Calculated properties

According to SevenNet-l3i5 (machine-learned potential), TiPt2Al4 intermetallic (space group R-3m) has a ΔEf of -0.9 eV per atom.
According to N12, the iridium copper oxide IrCuO4 (space group Cmmm) (remark: doubtful) has a ΔEf of -0.5 eV per atom.
According to PBEsol+D3, Au2Al2SeS3 (space group C2) has a ΔEf of -0.6 eV per atom.
At the LDA level, the tungsten molybdenum sulfide WMoS4 (space group P-6m2) shows a ΔEf of -1.1 eV per atom.
At the PBEsol level, BaYCrNiO5 (space group P4mm) shows a ΔEf of -2.4 eV per atom.
According to HSE06, Ta4ReWMnFe (space group Pmm2) (remark: doubtful) has a ΔEf of 0.0 eV per atom.
At the HSE06 level, HfCoGa2 intermetallic (space group Cmcm) shows a ΔEf of -0.4 eV per atom.
At the HSE06 level, Cu2GeTe3 (space group Imm2) (remark: doubtful: it includes the strain energy of another functional's geometry) shows a ΔEf of -0.2 eV per atom. In the lab, Cu2GeTe3 (phase not stated) shows a formation enthalpy of -92 kJ/mol (298 K, EMF).
According to r²SCAN, Co7RhNi2 intermetallic (space group P3m1) has a ΔEf of 0.0 eV per atom.
According to SevenNet-l3i5 (machine-learned potential), yttrium monocarbide (space group Cmcm) has a ΔEf of -0.1 eV per atom.
According to SCAN, the tantalum sulfide Ta2S5 (space group Cmmm) (remark: doubtful: it includes the strain energy of another functional's geometry) has a ΔEf of -0.7 eV per atom.
At the r²SCAN level, ilmenite-type CuVO3 (space group R-3) shows a ΔEf of -2.0 eV per atom.